Calculated properties

Sr14Fe14O39 (space group P1) was studied in HSE, where its calculated band gap equals 0.78 eV.
Sr3Au8Ga3 (space group C2/m) was studied in r²SCAN, where its calculated band gap equals 0.00 eV.
Within r²SCAN, BaCuPd2F8 (space group P-1) is found to have a calculated band gap of 1.01 eV.
Within r²SCAN, Pd8Sb2As (space group C2/m) is found to have a calculated band gap of 0.00 eV.